DFT results

monoclinic KSrTaS<sub>4</sub> in #11 | r2SCAN+rVV10 | K 3p PDOS per atom integrated over occupied states: 6.0 | K 3p-band center vs. VBM (occupied states): -12.65 eV | Ta 5d PDOS per atom integrated over occupied states: 3.7 | S 3p PDOS per atom integrated over occupied states: 4.8 | S 3p-band center vs. VBM (occupied states): -1.64 eV
orthorhombic Sr<sub>5</sub>Pb<sub>4</sub> in #62 | r²SCAN | computed band gap: 0.00 eV
tetragonal Ti<sub>2</sub>CrNiIr<sub>2</sub>Ga<sub>2</sub> in #115 | r²SCAN | normalized volume derivative of the magnetic moment, (V/M)(dM/dV): 1.89 | bulk modulus of elasticity: 197 GPa
tetragonal Cr<sub>3</sub>RuRh<sub>2</sub> in #123 | r²SCAN | volume-normalized absorption cross section of a small nanosphere in water (400–700 nm): 11 μm²/μm³ | volume-normalized absorption cross section of a small nanosphere in water (700–1350 nm): 2.7 μm²/μm³